Within r2SCAN+rVV10, Pu2Br3F in C2/m, No. 12 is found to have a density of states at the Fermi level with spin-orbit coupling of 0.74 per eV per atom.

Bi-2212 (Sr2CaBi2Cu2O8) in I4/mmm, No. 139 was studied in r2SCAN+rVV10, where its density of states at the Fermi level with spin-orbit coupling equals 0.11 per eV per atom.

Co5Ni2Pt in Pmmn, No. 59 was studied in r2SCAN, where its density of states at the Fermi level with spin-orbit coupling equals 0.64 per eV per atom and its spin-orbit-corrected cohesive energy E_coh equals 4.72 eV/atom.

Within r2SCAN, Mg2CuAu5 in Pbam, No. 55 is found to have a density of states at the Fermi level with spin-orbit coupling of 0.30 per eV per atom.

Within r2SCAN, Ba6RhPt2Ag in R3, No. 146 is found to have a density of states at the Fermi level with spin-orbit coupling of 0.62 per eV per atom.

Within r2SCAN, Ag2Au3Zn4 in C2/m, No. 12 is found to have a density of states at the Fermi level with spin-orbit coupling of 0.25 per eV per atom.

Within r2SCAN, MgHf2Cu2 in P4/mbm, No. 127 is found to have a density of states at the Fermi level with spin-orbit coupling of 0.70 per eV per atom and a spin-orbit-corrected cohesive energy E_coh of 4.42 eV/atom.

Zr2ZnSb3 in P-4m2 was studied in r2SCAN, where its density of states at the Fermi level with spin-orbit coupling equals 0.48 per eV per atom.